{"compound": "BaNi2PtO6 (barium nickel platinum oxide)", "space_group": "P312", "system": "element: Ni", "method": "PBEsol+U+V (U and V by linear response)", "largest atomic magnetic moment from PBEsol+U+V [Bohr magnetons]": 1.68}
{"compound": "tusionite (MnSn(BO3)2)", "method": "PBEsol+U+V (U and V by linear response)", "largest atomic magnetic moment from PBEsol+U+V [Bohr magnetons]": 4.33}